First-principles data

the gas-phase dissociative ionization e⁻ + ReO3(OH) → ReO3⁺ + OH + 2 e⁻
functional: PBE0-D3(BJ)//ωB97X-D3(BJ)
remark: not checked against measurements
thermodynamic threshold energy at 0 K: 15.16 eV